Calculated properties

Compound	Symmetry	Functional	Formation enthalpy [eV atom⁻¹]
mercury gallium tin phosphide HgGa2SnP4	I-4	r²SCAN+rVV10	-0.2
Al2(CN2)3	R-3c	HSE06	-0.4